1. orthorhombic AgSCN (space group Pnnm): r²SCAN net magnetization 0.00 μB/atom
2. Al6Pt2Ni (space group #164): PBEsol net magnetization 0.00 μB/atom
3. Cd2AgNaB2S6 (space group #1): r2SCAN+rVV10 net magnetization 0.00 μB/atom
4. AlAs7 (space group #19): r2SCAN+rVV10 net magnetization 0.00 μB/atom